Formula, Space group, System, Theory, Distance between Cd and its 4 nearest C neighbours [Å], Radial force constant kr between Cd and each of its 4 nearest C neighbours [eV/Å²]
C, #227, "Cd substitutional (Cd_{C}), net charge: +1, number of unpaired electrons: 3", r2SCAN, 1.93, 23.4